| Crystal | Symmetry | System | Method | Result |
|---|---|---|---|---|
| CuK₂Na₃Sb₂ | R3m, #160 | - | DFT (PBEsol) | mass density 3.226 g/cc; mean NN distance 2.979 Å; length of lattice vector a 5.465 Å; lattice constant c 27.12 Å; average nearest-neighbor distance around K (CN = 7) 3.479 Å; average nearest-neighbor distance around Na (CN = 7) 3.385 Å |
| (010)-oriented GeNiPtSi surface | P2₁/m, #11 | 5.3 Å film | optB88-vdW | density of states N(E) averaged over approximately EF ± 0.2 eV 0.548 states/eV per atom |
| BiAsSb2S6 | Cm | - | rVV10 | atomic volume 25.3 Å3/atom |
| (112̄0)-oriented Al₂AsSb surface | P3m1, #156 | 4.2 Å film | DFT (PBEsol) | electron affinity 3.83 eV |